Computed values

Compound & Space group & Method & Formation energy [eV per atom] \\
\hline
Cs$_2$Sn$_2$Cl$_3$Br$_3$ & P$\bar{4}$m2 & DFT-PBEsol & -1.42 \\